Within LDA, AlB3N4 (space group Pmm2, orthorhombic) is found to have a hole effective mass (harmonic mean over directions) of 1.152 m0.
PbGe2SiO8 (space group P3, trigonal) was studied in PBE, where its hole effective mass (harmonic mean over directions) equals 3.324 m0.
Within PBE, In2GaAlO6 (space group P-6m2, hexagonal) (remark: doubtful) is found to have a hole effective mass (harmonic mean over directions) of 1.931 m0.
Cu3In2AlO6 (space group P-3m1, trigonal) (+1% biaxial strain in the (10-10) plane) was studied in PBE (remark: doubtful: the gap is so narrow that the bands may be inverted), where its hole effective mass (harmonic mean over directions) equals 1.223 m0.